DFT results

Within r²SCAN with half a core hole, an O atom (of a hydroxyl; neighbours In at 2.12 Å (which has 6 O), In at 2.13 Å (6 O); H at 0.963 Å; 0.96 Å from the defect) at interstitial H (charge +1; as a hydroxyl; nearest metals In at 2.6 Å, In at 2.7 Å, Ga at 3.0 Å, Ga at 3.0 Å and Zn at 3.4 Å) in non-crystalline InGaZnO4 (1 eV smearing, energy calibration from the experimental ZnO peak position) (remark: not checked against measurements; a learned potential made the glass) is found to have a peak cross-section of the O K-edge absorption (1st of 3 peaks) of 0.91 Mb, a peak cross-section of the O K-edge absorption (2nd of 3 peaks) of 1.17 Mb and a peak cross-section of the O K-edge absorption (3rd of 3 peaks) of 0.77 Mb.
the capture of a free electron by vapor-phase Co(C2H4)2 with dissociation to Co(C2H4)⁻ + C2H4 was studied in ωB97M-V//ωB97X-D3(BJ) (remark: not checked against measurements; spin-contaminated; a ground state's spin is unsure), where its thermochemical threshold energy at 0 K equals 1.27 eV.
Within HSE06 ΔSCF on r²SCAN+rVV10 geometries, a C atom (in a molecule with no bond to the surface; bonded to H, 2 C and Hf; one of 10 alike) of intact adsorbed HfCp2Me2 on a-SiO2 with OH coverage of 4.1 nm⁻² (adsorbed at a surface density of 0.69 × 10¹⁴ per cm²) (remark: not checked against measurements; one small patch, and a learned potential made the glass; the surface is metastable, as it has a lower form) is found to have a core-level C 1s binding-energy shift (relative to C bonded to H, 2 C and Hf in gaseous HfCp2Me2) of -0.37 eV.
Within HSE06-D3(BJ)//r²SCAN+rVV10, the reaction O-H* + MoO2Cl2 → O-MoO2Cl* + HCl at a full inhibitor layer of benzotriazole (bound by benzotriazole + OH* → C6H4N3* + H2O; 3.6 per nm²), less one molecule per cell, on amorphous Al2O3 with 7.2×10¹⁴ OH/cm² (supercell area of 1.11 nm²) (remark: not checked against measurements; one patch of a glass that a learned potential made; the slab has a lower form) is found to have a transition-state energy (relative to the separated reactants) of -0.42 eV, an activation barrier (from the adsorbed state) of 0.97 eV, a reaction energy (from the separated reactants to the adsorbed products) of -0.63 eV and a reaction energy (from the separated reactants to the separated products) of -0.43 eV.
the gas-phase reaction TiCl4 → TiCl3 + Cl was studied in CCSD(T)//PBE0-D3(BJ), where its bond dissociation enthalpy at 298 K equals 374.2 kJ/mol.
Within rev-vdW-DF2 with HSE06 band edges, Ir_Ge in zinc-blende Ge0.5Si0.5 (μ_i = μ_i(pure element) for every species) (remark: not checked against measurements) is found to have a formation energy with Fermi level in mid gap of 0.32 eV and a most stable charge with Fermi level in mid gap of 0.00 e.
S-doped stepped Ru(10-15) (one dopant atom on the Ru site 2.3 Å below the surface) was studied in rev-vdW-DF2 (remark: this method missed its lab check on pure metals; metastable, as the impurity lies over 1 eV lower away from the site), where its substitution energy (S taken from gaseous H2S minus H2, Ru returned to solid Ru) equals 1.23 eV and its segregation energy (from the like site 3.9 Å deep, negative if this site is favored) equals -0.50 eV.
the isolated neutral Fe–Hf diatomic system (lowest-energy electronic solution found, vs. two non-interacting atoms) was studied in scalar-relativistic PBE0 (remark: not checked against measurements; lacks spin-orbit coupling, which matters here), where its interaction energy (1 Å apart) equals 118.2 eV, its interaction energy (1.1 Å apart) equals 68.19 eV, its interaction energy (1.2 Å apart) equals 38.52 eV, its interaction energy (1.3 Å apart) equals 20.82 eV, its interaction energy (1.4 Å apart) equals 10.47 eV and its interaction energy (1.5 Å apart) equals 4.626 eV.
Within r²SCAN+rVV10, a SrRuO3/t-BaTiO3 (P4mm)/SrRuO3 (001) junction with SrO-terminated electrodes at zero bias (short circuit) (17 cation planes thick, ending in TiO2, cubic perovskite SrRuO3 strained to fit the film, abrupt single-domain model, with Al in place of all the outermost cations at its top interface, polarized toward the top interface, reached by spontaneous reversal from the opposite polarity, at the interface that the polarization points away from) (remark: not checked against measurements) is found to have a distance from the film's outermost cations to the electrode's first plane of 1.98 Å, a buckling of the electrode's first plane of 0.11 Å, a Bader charge of the nearer half of the electrode of 2.18 e/nm², a mean Bader charge of the film's outermost O of -1.31 e and a greatest height of the film's O beyond its outermost cations of 0.14 Å.
Within scalar-relativistic ωB97M-V, an isolated pair of neutral Ga and Xe atoms (lowest electronic state found, spin-unrestricted) (remark: unlike r2SCAN's) is found to have a net number of unpaired spins (0.7 Å apart) of 1.
Within ωB97X-D3(BJ), gaseous Zn(NH2)2⁺ (doublet, cation of: diamidozinc) is found to have a Hirshfeld charge on the Zn atom of 0.74 e, a Hirshfeld charge on each amido ligand of 0.13 e, a Hirshfeld spin population on the Zn atom of -0.01 and a Hirshfeld spin population on each amido ligand of 0.49.
An In atom (bonded to 6 O; 2.55 Å from the defect) at an O vacancy holding one H (charge -1; as H on metal; the missing O was bonded to 2 In, 1 Ga and 1 Zn; nearest metals In at 2.0 Å, Zn at 2.0 Å, Ga at 2.5 Å, In at 2.6 Å and Zn at 3.1 Å) in amorphous In-Ga-Zn oxide (In:Ga:Zn = 1:3:6) was studied in LAK on r²SCAN geometries (remark: such values missed their lab check, which had only other elements; a learned potential made the glass; the structure isn't a minimum in HSE06; metals trap two of the electrons, and in HSE06 such forms are almost never as stable as charge +1; includes a lasting rearrangement of the glass), where its quadrupole coupling C_Q of ¹¹⁵In equals 184 MHz.
polar o-HfO2 with 6.25% of the cations replaced by Si ((001) thin film, in-plane biaxial strain -2%, one Hf30Si2O64 quasirandom supercell, homogeneous ferroelectric switching along the polar/spacer layer-exchange path) was studied in HSE06 on r²SCAN+rVV10 geometries (remark: not checked against measurements), where its switching barrier equals 55.5 meV per formula unit.
TaPt3 [P21/m] (structure optimized with r2SCAN, axes chosen so that c > b > a) was studied in r²SCAN + SOC + Boltzmann transport with a constant relaxation time (remark: the same calculation in r2SCAN missed its lab check on Hall coefficients for a constant mean free path; a component's sign depends on the scattering that is assumed; so anisotropic that a polycrystal's value can lie far from the mean), where its ordinary weak-field Hall coefficient at 295 K (negative if electron-like) (averaged over directions) equals -0.411 ×10⁻¹⁰ m³/C.
The F_i–H_i pair in baddeleyite (zirconium(IV) oxide) (lowest formation energy configuration for each q) was studied in DD-r²SCAN (remark: the supercell may bias an open shell's anisotropy; not checked against measurements), where its slope of the formation energy with tensile biaxial strain in the (001) plane (charge +1, Fermi level at the valence band top) equals -35 meV/% and its slope of the formation energy with tensile strain under uniaxial stress along [100] (charge +1, Fermi level at the valence band top) equals 50 meV/%.
Within ωB97M-V/SMD//B3LYP-D4, the first intermediate in the aqueous cleavage of the Si-H bond of SiF3-H by HF2⁻ (3 further explicit waters, etchant at 1 mol/L, associative path; at this point: adduct) is found to have a Si-H Wiberg bond order (bond to the leaving group) of 0.83, an intrinsic atomic orbital charge on the central Si of 1.81 e and an intrinsic atomic orbital charge on the leaving H of -0.24 e.
The etch reaction 1/2 In2O3(s) + 3 HCl(g) + 2 pyridine(g) → InCl3(py)2(g) + 1.5 H2O(g) (py = pyridine) of solid In2O3 [Ia-3] was studied in RPBE//r²SCAN+rVV10 (remark: only r2SCAN+rVV10 has a lab check's verdict), where its overall reaction energy per atom removed equals -2.57 eV.
Within PBEsol + Boltzmann transport with a constant mean free path, Cr2B [I4/mcm] (r2SCAN structure) (remark: not checked against measurements; the lattice has imaginary phonons at 295 K in one or more functionals) is found to have a transverse orbital magnetoresistance Δρ/ρ (averaged over three axes, with field times mean free path at 100 T nm) of 1.7 %, a transverse orbital magnetoresistance Δρ/ρ (averaged over three axes, with field times mean free path at 1000 T nm) of 41 %, a longitudinal orbital magnetoresistance Δρ/ρ (averaged over three axes, with field times mean free path at 100 T nm) of 0.85 % and a longitudinal orbital magnetoresistance Δρ/ρ (averaged over three axes, with field times mean free path at 1000 T nm) of 18 %.
The reaction Ru(dmbd)(CO)3 → Ru(CO)3* + dmbd* (Ru(dmbd)(CO)3 = tricarbonyl(2,3-dimethylbutadiene)ruthenium) on clean (110) surface of molybdenum (A = 1.12 nm², P = 10 Pa) was studied in transition-state theory on optB88-vdW//r²SCAN+rVV10 (remark: r2SCAN+rVV10 missed its lab check on sticking probabilities; from a constrained structure, not a true saddle; with estimated vibrations), where its Arrhenius activation energy of the reaction from the adsorbed state (250 °C) equals 0.98 eV, its log10 of the rate constant of the reaction from the adsorbed state in s⁻¹ (250 °C) equals 3.5, its log10 of the reverse rate constant in s⁻¹ (250 °C) equals -0.2 and its log10 of the reaction probability per collision (250 °C) equals 0.0.
A vacancy of O in HfO2 [Pca21] (on the O site with 4 Hf neighbours at a mean 2.18 Å, net spin 1 μB at charge +1 and 0 μB at charge 0, in a metastable form at charge +1) was studied in HSE06 hybrid DFT, where its mass-weighted displacement ΔQ between the charge states (+1/0) equals 3.20 amu^½ Å and its largest displacement of an atom between the charge states (+1/0) equals 0.11 Å.
Fe_i in beta-trisilicon tetranitride (in the energetically most favorable arrangement on its migration route) was studied in DFT (PBEsol) (remark: not checked against measurements), where its relaxation volume (charge +1, Fermi level at the valence band top) equals 1.3 Å³ and its relaxation volume (charge +1, Fermi level at the conduction band bottom) equals 3.4 Å³.
the aqueous conversion of [Hf(O2)(OH)3(H2O)2]⁻ (distorted pentagonal bipyramidal, singlet, ligand bound by 2 O) to [Hf(HO2)(OH)4(H2O)]⁻ (octahedral, singlet, ligand bound by 1 O, protonated at O) (balanced by liquid water; ligand, in any protonation state: peroxide) was studied in PBE0-D3(BJ)/SMD//B3LYP-D4 with no outer waters (remark: not checked against measurements), where its standard Gibbs energy change at 25 °C equals 3.8 kJ/mol.
Within HSE06 ΔSCF on r²SCAN+rVV10 geometries, a C atom (bonded to H and 2 C, and to Si of the surface; one of 2 alike) of intact adsorbed MgCp2 on unpassivated silicon (100) in the p(2×2) tilted-dimer structure (adsorbed at a surface density of 0.85 × 10¹⁴ per cm²) (remark: its lab check passed, but had no case like this; partly dissociated, with a bond stretched by over 18%) is found to have a core-level C 1s binding energy (from the vacuum level of the adsorbate-free surface, calibrated to one measured line) of 289.93 eV.
antifluorite dirhodium phosphide was studied in r2SCAN meta-GGA (remark: not checked against measurements), where its electron-phonon coupling constant λ equals 0.183, its transport electron-phonon coupling constant λ_tr equals 0.171 and its logarithmic average phonon energy ω_log equals 19.8 meV.